Simulation summary

tin molybdenum oxide SnMoO4 (space group I4_1md), at a temperature of 600 K
functional: DFT (r2SCAN)
50% quantile of the κL-weighted phonon frequency distribution for a 100 nm grain size: 112 cm-1
90% quantile of the κL-weighted phonon frequency distribution for a 100 nm grain size: 235 cm-1

La2SiO4Te (space group Pbcm), at a temperature of 600 K
functional: DFT (r2SCAN)
50% quantile of the κL-weighted phonon frequency distribution for a 100 nm grain size: 63 cm-1
90% quantile of the κL-weighted phonon frequency distribution for a 100 nm grain size: 282 cm-1

silver copper indium telluride Ag3CuIn4Te8 (space group P-4), at a temperature of 300 K
functional: r2SCAN+rVV10
50% quantile of the κL-weighted phonon frequency distribution for a 100 nm grain size: 28 cm-1
90% quantile of the κL-weighted phonon frequency distribution for a 100 nm grain size: 75 cm-1

β-bismuth(III) arsenate, at a temperature of 300 K
functional: DFT (r2SCAN)
50% quantile of the κL-weighted phonon frequency distribution for a 100 nm grain size: 89 cm-1
90% quantile of the κL-weighted phonon frequency distribution for a 100 nm grain size: 374 cm-1

calcium magnesium sulfide CaMg5S6 (space group C2/m), at a temperature of 600 K
functional: DFT (r2SCAN)
50% quantile of the κL-weighted phonon frequency distribution for a 100 nm grain size: 108 cm-1
90% quantile of the κL-weighted phonon frequency distribution for a 100 nm grain size: 252 cm-1

calcium bismuth oxide CaBi2O4 (space group C2/m), at a temperature of 600 K
functional: r2SCAN+rVV10
50% quantile of the κL-weighted phonon frequency distribution for a 100 nm grain size: 63 cm-1
90% quantile of the κL-weighted phonon frequency distribution for a 100 nm grain size: 274 cm-1

potassium palladium sulfide K2PdS2 (space group Immm), at a temperature of 300 K
functional: DFT (r2SCAN)
50% quantile of the κL-weighted phonon frequency distribution for a 100 nm grain size: 78 cm-1
90% quantile of the κL-weighted phonon frequency distribution for a 100 nm grain size: 150 cm-1

copper gallium aluminum oxide Cu2GaAlO4 (space group P-3m1), at a temperature of 600 K
functional: DFT (r2SCAN)
50% quantile of the κL-weighted phonon frequency distribution for a 100 nm grain size: 167 cm-1
90% quantile of the κL-weighted phonon frequency distribution for a 100 nm grain size: 416 cm-1

Ag2B2Se3S (space group C2), at 300 K
functional: DFT (r2SCAN)
50% quantile of the κL-weighted phonon frequency distribution for a 100 nm grain size: 59 cm-1
90% quantile of the κL-weighted phonon frequency distribution for a 100 nm grain size: 319 cm-1

SrCaGa2N2 (space group P4mm), at 300 K
functional: DFT (r2SCAN)
50% quantile of the κL-weighted phonon frequency distribution for a 100 nm grain size: 96 cm-1
90% quantile of the κL-weighted phonon frequency distribution for a 100 nm grain size: 346 cm-1

calcium lanthanum indium telluride Ca2LaInTe4 (space group P2/m), at a temperature of 300 K
functional: r2SCAN+rVV10
50% quantile of the κL-weighted phonon frequency distribution for a 100 nm grain size: 45 cm-1
90% quantile of the κL-weighted phonon frequency distribution for a 100 nm grain size: 88 cm-1

ZnNbO3F (space group C2/m), at a temperature of 600 K
functional: DFT (r2SCAN)
50% quantile of the κL-weighted phonon frequency distribution for a 100 nm grain size: 79 cm-1
90% quantile of the κL-weighted phonon frequency distribution for a 100 nm grain size: 569 cm-1

ordered Hg0.5Cd0.5S (space group Pmn2_1), at a temperature of 300 K
functional: r2SCAN+rVV10
50% quantile of the κL-weighted phonon frequency distribution for a 100 nm grain size: 56 cm-1
90% quantile of the κL-weighted phonon frequency distribution for a 100 nm grain size: 117 cm-1

CoIn2GeO6 (space group R3), at a temperature of 600 K
functional: r2SCAN+U
50% quantile of the κL-weighted phonon frequency distribution for a 100 nm grain size: 76 cm-1
90% quantile of the κL-weighted phonon frequency distribution for a 100 nm grain size: 199 cm-1

strontium yttrium copper sulfide SrYCuS3 (space group Pnma), at a temperature of 600 K
functional: DFT (r2SCAN)
50% quantile of the κL-weighted phonon frequency distribution for a 100 nm grain size: 61 cm-1
90% quantile of the κL-weighted phonon frequency distribution for a 100 nm grain size: 150 cm-1

FeIn2Se4 (iron indium selenide) (space group I-42m), at a temperature of 300 K
functional: r2SCAN+rVV10
50% quantile of the κL-weighted phonon frequency distribution for a 100 nm grain size: 42 cm-1
90% quantile of the κL-weighted phonon frequency distribution for a 100 nm grain size: 72 cm-1